r2SCAN+U run on triclinic Cr3 O16 V5 in P1 finished: volume = 10.0 Å³ per atom
r2SCAN meta-GGA run on trigonal C1 Th3 in P-3m1 finished: shear modulus = 41 GPa, Young's modulus = 98 GPa
r2SCAN meta-GGA run on tetragonal silver(II) oxide (AgO) in P42/m finished: density = 7.60 g/cm³, energy above competing phases = 14 meV/atom, cohesive energy = 3.00 eV/atom, states at Fermi level = 0.52 per eV per atom; vs experiment: AgO (monoclinic, P21/c): density = 7.713 g/cm³ (298 K, X-ray density)
r2SCAN meta-GGA run on tetragonal As1 Sc1 Yb1 in I4/mmm finished: largest atomic moment = 0.42 μB, magnetisation = 0.12 T, size of the spin polarisation at Fermi level = 51 %, lead of parallel spins over the best other order = 3 meV per magnetic atom
r2SCAN+rVV10 run on Rb4RaAs2 in I212121 finished: magnetic moment = 0.00 μB per atom
r2SCAN meta-GGA run on Co3FeO4(OH)4 in Cm finished: magnetic moment = 0.31 μB per atom
r2SCAN+rVV10 run on orthorhombic As1 Fe1 Tl1 in Pmm2 finished: density = 8.65 g/cm³, energy above competing phases = 62 meV/atom, cohesive energy = 3.47 eV/atom, states at Fermi level = 0.36 per eV per atom
r2SCAN meta-GGA run on rhombohedral Cl6 Mn1 Pt1 in R-3 finished: magnetic moment = 0.00 μB per atom
r2SCAN meta-GGA run on Na2Be2O3 in I213 finished: formation energy = -2.26 eV per atom
r2SCAN+U run on monoclinic Co1 Lu2 O6 Tc1 in P21/m finished: volume = 11.3 Å³ per atom
DFT (PBE) run on monoclinic Ba2 Cl2 Eu1 I4 in C2/c finished: volume = 53.4 Å³ per atom
r2SCAN+U run on MoOF2 in Imma finished: density = 3.81 g/cm³, energy above competing phases = 169 meV/atom
r2SCAN+rVV10 run on cubic Lu4 Pt3 Sb4 in P-43m finished: formation energy = -1.24 eV per atom
r2SCAN meta-GGA run on orthorhombic Cd1 Mn4 Na2 P4 in Pmm2 finished: volume = 20.2 Å³ per atom
DFT (PBE) run on orthorhombic Hf2 Ni1 in Fddd finished: magnetic moment = 0.00 μB per atom
the removal of an element (r2SCAN+U, with a rival that only a learned potential relaxed), in part estimated by learned potentials run on LiFeP2O7 in C2, element: Li finished: energy above rivals with all the Li removed = 107 meV per atom, energy above rivals once emptied of Li = 107 meV per atom